formula, symmetry, system, method, remark, result
triclinic barium strontium aluminum oxide BaSrAl4O8, P1, -, r²SCAN, -, Debye temperature Θ_D from the average sound velocity 464.7 K
Fe2Co, Fd-3m, -, optB86b-vdW, -, E_form 0.21 eV/atom
hexagonal strontium zinc copper arsenide Sr2ZnCuAs2, P-6m2, -, WC, -, E_form -0.74 eV/atom
triclinic In2SnTe3S2, P1, -, r²SCAN, -, E_form -0.36 eV/atom
hexagonal scandium telluride ScTe, P6_3/mmc, biaxially strained by -0.8% in the (0001) plane, HSE06, -, "electronic DOS in a window of about ±0.2 eV centered on the Fermi energy 0.435 states/eV per atom; energy relative to the unstrained structure 0.873 meV atom⁻¹; average in-plane normal stress (+ tensile, − compressive) -0.679 GPa"
tetragonal lithium oxide LiO, P4_2/mnm, "ε_[100] = -1.6%, uniaxial", HSE06, -, min. optical phonon freq. at Γ (imag. as negative) 135.3 1/cm
orthorhombic molybdenum tantalum silicide Mo2TaSi3, Amm2, -, WC, -, electronic DOS in a window of about ±0.2 eV centered on the Fermi energy 0.517 states/eV per atom
tetragonal cesium potassium sodium telluride CsKNa2Te2, P4mm, biaxially strained by +2.4% in the (110) plane, DD-RSH-CAM, -, calculated band gap 3.38 eV
hexagonal intermetallic Mn6ZnGaSn4, P6/mmm, -, GGA-PBEsol, -, net magnetization 1.16 μB/atom
NaSnH, P21/m, -, HSE06, -, D_calc 3.626 g/cm³; mean distance to the closest neighbouring atom 2.044 angstrom; lattice constant a 5.038 angstrom; b 4.508 angstrom; cell length c 6.191 angstrom; conventional-cell β 111.6 °
tetragonal KAg2PTe4, I-42m, -, GGA-PBEsol, -, electron effective mass 0.13 mₑ
Sc3Al, Pm-3m, -, r²SCAN, doubtful: two programs disagree under PBEsol, total EPC strength λ 0.508
monoclinic ordered TiTe0.75Se0.25, C2, -, PET-OMat-S (machine-learned potential), -, cell volume per atom 20.4 Å³ per atom
tetragonal yttrium manganese silicide YMn2Si2, I4/mmm, constrained to the ScMn2Si2 lattice, GGA-PBEsol, -, mean distance to the closest neighbouring atom 2.414 angstrom; Y-site bond length averaged over the 16 nearest neighbours 3.024 angstrom
RbCl3, R-3m, -, GGA-PBEsol, -, elastic constant C11 10.57 GPa; elastic constant C12 8.64 GPa; elastic constant C13 8.01 GPa; elastic constant C33 15.30 GPa; elastic constant C44 -0.05 GPa
InAlN2, R-3m, +1.2% biaxial strain in the (0001) plane, GGA-PBEsol, doubtful, Tr(κ_L)/3 at 300 K 9.889 W m-1 K-1; phonon thermal conductivity perpendicular to the c-axis at 300 K 9.475 W m-1 K-1; c-axis component of the lattice thermal conductivity tensor at 300 K 10.72 W m-1 K-1; Tr(κ_L)/3 at 300 K with zero isotopic mass variance 9.897 W m-1 K-1
trigonal TiWS2Te2, P3m1, -, vdW-DF2, -, electronic DOS in a window of about ±0.2 eV centered on the Fermi energy 0.524 states/eV per atom
TaS2F, Imma, -, r²SCAN, -, D_calc 4.736 g/cm³; mean distance to the closest neighbouring atom 2.234 angstrom; lattice constant a 6.294 angstrom; b 9.505 angstrom; cell length c 6.190 angstrom; S-site bond length averaged over the 2 nearest neighbours 2.325 angstrom
orthorhombic Ta2NbAsP2, Amm2, -, PET-MAD-S 1.6 (machine-learned potential), -, E_form -0.93 eV/atom
tetragonal intermetallic LaCo2Ag, P4/mmm, -, MACE-MPA-0 (machine-learned potential), -, min. optical phonon freq. at Γ (imag. as negative) 71.85 1/cm
HfTi3Zr4N2, Fmmm, -, HSE03, -, cell volume per atom 16.8 Å³ per atom
rhombohedral BaCaS2O8, R-3, -, GGA-PBEsol, -, compression modulus 51 GPa
tetragonal intermetallic Zr2PdIn, P4/mmm, -, r²SCAN, -, cell volume per atom 20.1 Å³ per atom
monoclinic ordered NbS1.25Se0.75, Cm, -, r2SCAN+D3(BJ), -, cell volume per atom 20.7 Å³ per atom
Nb8V, I4/mmm, -, r²SCAN, -, electronic DOS in a window of about ±0.2 eV centered on the Fermi energy 1.448 states/eV per atom
hexagonal yttrium tantalum nitride YTaN2, P6_3/mmc, -, GGA-PBEsol, -, elastic constant C33 521.3 GPa; elastic constant C44 183.1 GPa; ν_H 0.228; isotropic aggregate V_P 6.902 km/s; polycrystalline shear wave velocity 4.096 km/s; Debye temperature Θ_D from the average sound velocity 592.8 K
CdAl4As4S, R3m, -, PET-OMat-S (machine-learned potential), -, cell volume per atom 24.0 Å³ per atom
monoclinic potassium lithium platinum oxide K2Li2PtO4, C2/m, "ε_[001] = +0.5%, uniaxial", DSH, -, calculated lowest direct bandgap 5.051 eV
cubic intermetallic HfRuRhGa, F-43m, biaxially strained by +3% in the (001) plane, r²SCAN, without LO-TO splitting, ω_max(Γ) 220 1/cm
monoclinic Al4SiGe3P4, Cm, "+2% (001) biaxial strain, out-of-plane dimension fixed", r²SCAN, -, mean distance to the closest neighbouring atom 2.406 angstrom; shortest Al nearest-neighbour distance 2.400 angstrom; d_max from Al to its first coordination shell 2.548 angstrom
rhombohedral SbSeBr, R3m, -, rev-vdW-DF2, -, min. optical phonon freq. at Γ (imag. as negative) 78.98 1/cm
triclinic TaN2F4, P-1, "ε_[001] = -1.5%, uniaxial", rVV10, doubtful: a label or description may not fit the structure that was computed, cell length c 7.342 angstrom; D_calc 4.060 g/cm³; mean lateral strain ε_lat 0.181 %